Q: What does r²SCAN+rVV10 give for the ligand transfer F* + AlCl(CH3)2 → CH3* + AlFCl(CH3), which hands CH3 to a top Hf atom (originally bonded to 5 F and 3 O; already with 2 CH3 in place of as many F) on fluorinated (-111) surface of monoclinic HfO₂ with 18.3 F atoms per nm² (periodic surface cell, 1.31 nm² in area) (remark: the starting surface has a lower form; the surface is metastable, as it has a lower form)?
A: The Bader charge of the reacting Hf atom at the transition state is 2.54 e, the Bader charge of the reacting F atom at the transition state is -0.86 e, the Bader charge of the reacting Al atom at the transition state is 2.44 e and the Bader charge of the reacting C atom at the transition state is -0.59 e.

Task: estimate the r²SCAN-D4/SMD//B3LYP-D4 result for the aqueous cleavage of the Si-H bond of Si(OSiH3)3-H (a cluster model of silicon's native oxide) by water (helped by H3PO4) (microsolvated by 3 extra waters, 1 mol/L etchant, associative route, not the most favorable path found) (remark: this method missed its lab check).
Answer: Gibbs free energy barrier at 25 °C (largest rise from the reactants or any preceding minimum) 88.4 kJ mol⁻¹

Task: estimate the a collision-limit estimate on PBE0-D3(BJ) result for the gas-phase reaction Pb(NEt2)4 → Pb(NEt2)3 + NEt2 (remark: not checked against measurements; at the collision or kT/h limit).
Answer: common logarithm of an upper bound on the high-pressure-limit rate constant in s⁻¹ at 400 °C 13.1

Q: What does HSE06 give for Pb on W's site in free-standing monolayer 2H-WS2 (remark: such values missed their lab check)?
A: The E(-/2-) - E_VBM is 2.18 eV, the E_CBM - E(-/2-) is 0.19 eV and the (-1/-2) transition level referenced to vacuum is -3.94 eV.

Q: What does r²SCAN+rVV10 give for Te-substitutional Br in freestanding ML 2H-MoTe₂ (remark: a lower bound, as the guest's own compounds aren't counted; not checked against measurements)?
A: The E_f(q = 0), Mo-rich, μ_Br = μ(solid Br) is 0.31 eV and the E_f(q = 0), Te-rich, μ_Br = μ(solid Br) is 0.64 eV.

Task: estimate the HSE06-D3(BJ)//r²SCAN+rVV10 with a ωB97M-V cluster correction result for the etch step (*O)3Si(OH) + HCl(g) → (*O)3SiCl + H2O(g) (HCl replacing OH) on α-quartz SiO2(10-10) with 7.6 vicinal silanols per nm² (simulation box with 1.31 nm² in-plane area) (remark: not checked against measurements).
Answer: E_ads = E(surface + reactant) − E(surface) − E(reactant) -0.41 eV, energy of reaction for infinitely separated reactants and products 0.59 eV, ΔE (separated reactants → adsorbed products) -0.03 eV and energy required to desorb the volatile reaction product 0.62 eV

Q: What does r²SCAN give for Ti on Si sites at the (211) twin boundary in C11b WSi₂ (site of lowest segregation energy, one solute atom per 0.85 nm²)?
A: The distance between the titanium solute and its closest silicon neighbor is 2.60 angstrom, the distance between the titanium solute and its closest tungsten neighbor is 2.69 angstrom, the net atomic charge of the Ti solute (Bader) is 1.33 e, the Hirshfeld-partitioned magnetic moment of solute Ti is 0.00 μ_B and the Voronoi volume V_V of solute Ti is 15.5 Å^3.

Task: estimate the HSE06 (relaxed in HSE06) result for a-In-Ga-Zn-O (In:Ga:Zn = 1:4:1) containing an H_i defect (sample #6 (174 atoms), Fermi level at the CBM, relative to ½H₂) (remark: a learned potential made the glass; not checked against measurements).
Answer: formation energy of the energetically most favourable site, charge +1 -0.66 eV and E_form at the most stable site (q = -1, hydride only for q = -1) 0.02 eV

Task: estimate the rev-vdW-DF2//r²SCAN+rVV10 result for the reaction HBr(g) → HBr(surface, split or whole) on initially bare monoclinic ZrO2(-111), after adsorbing 6.8 HBr per nm² (1.33 nm² cell) (remark: not checked against measurements; a rebuilt layer, which a real surface needn't reach).
Answer: mean energy of reaction for building up this coverage from zero -1.25 eV and average ΔE of reaction over the coverage range from 5.3 per nm² to the present coverage -0.37 eV

Task: estimate the scalar-relativistic Hartree-Fock result for a two-atom system of uncharged F and K in free space (lowest-energy electronic solution found, head-on encounter, energy as E_CM) (remark: not checked against measurements).
Answer: classical turning point at 1 eV 1.589 angstrom, classical turning point at 3 eV 1.503 angstrom, classical turning point at 10 eV 1.311 angstrom, classical turning point at 30 eV 1.036 angstrom, classical turning point at 100 eV 0.772 angstrom and classical turning point at 300 eV 0.576 angstrom

Task: estimate the r²SCAN result for Cl at the fcc Ir Σ9 (114)[1-10] symmetric tilt GB (1.25 nm² per solute atom) (remark: not checked against measurements; the parted cell's thin grains changed as it relaxed).
Answer: E_seg^FS (substitutional site in bulk Ir → most stable site on either fracture surface, negative = bound) -6.85 eV

Task: estimate the transition-state theory on rev-vdW-DF2//r²SCAN+rVV10 result for the reaction SiH2(NEt2)2 → SiH(NEt2)2* + H* (SiH2(NEt2)2 = bis(diethylamino)silane) at a full inhibitor layer of (dimethylamino)trimethylsilane (bound by SiMe3(NMe2) → SiC5H14N* + ½ H2; 1.9 per nm²) on Ru (0001), bare (surface cell area 1.57 nm², p = 10 Pa) (remark: not checked against measurements; from a constrained structure, not a true saddle; the inhibitors move aside, over an unknown barrier; the rate leaves out the wait in a deeper state, so may be far too fast; the top may be a constrained point on the way into the layer; with estimated vibrations).
Answer: log10 of the net turnover frequency in s⁻¹ at 150 °C, neglecting competing reactions -7.0, log10 of the net turnover frequency in s⁻¹ at 250 °C, neglecting competing reactions -6.3 and log10 of the net turnover frequency in s⁻¹ at 350 °C, neglecting competing reactions -5.7